First-principles data

* Hf-Ti-Mo-Au compound HfTiMoAu [P4mm, No. 99]: HSE06 mean Fermi velocity ⟨v_F⟩ 4.415 10⁵ m/s
* Ru-Pt compound RuPt₃ [P4/mmm, No. 123]: HSE06 (remark: doubtful) mean Fermi velocity ⟨v_F⟩ 6.124 10⁵ m/s
* Ta-Hf-Mo-Rh compound TaHfMoRh [P4mm, No. 99], same cell size and shape as TaNbMoRh: r2SCAN (remark: doubtful) mean Fermi velocity ⟨v_F⟩ 3.397 10⁵ m/s
* Pt-Au compound PtAu₃ [C2/m, No. 12], biaxially strained by +2.4% in the (001) plane, cell otherwise fixed: LDA mean Fermi velocity ⟨v_F⟩ 7.329 10⁵ m/s
* Pt-Ag compound PtAg₃ [Pm3̄m, No. 221]: PBEsol mean Fermi velocity ⟨v_F⟩ 8.176 10⁵ m/s, direction-averaged ω_p 7.107 eV, orientation-averaged ρλ product 9.454 10⁻¹⁶ Ω m²
* SrYAg2 [P4/mmm]: PBEsol+SOC mean Fermi velocity ⟨v_F⟩ 4.371 10⁵ m/s
* Zr-Pd-Mg compound ZrPd₂Mg [Fm3̄m, No. 225]: LDA+SOC (remark: doubtful) mean Fermi velocity ⟨v_F⟩ 5.424 10⁵ m/s
* lithium telluride (Li₃Te) [Pm3̄m, No. 221]: r2SCAN (remark: doubtful) mean Fermi velocity ⟨v_F⟩ 7.964 10⁵ m/s
* tantalum iridium germanide (TaIrGe) [P6̄m2, No. 187]: HSE06 (remark: doubtful) mean Fermi velocity ⟨v_F⟩ 5.963 10⁵ m/s
* SrMgIrGa [R3m]: PBEsol (remark: doubtful) mean Fermi velocity ⟨v_F⟩ 4.343 10⁵ m/s
* Ba2SrNa [F-43m]: AM05+SOC (remark: doubtful) mean Fermi velocity ⟨v_F⟩ 2.380 10⁵ m/s
* YZrInGa [P4mm], on the lattice of ScZrInGa: HSE06 (remark: doubtful) mean Fermi velocity ⟨v_F⟩ 4.240 10⁵ m/s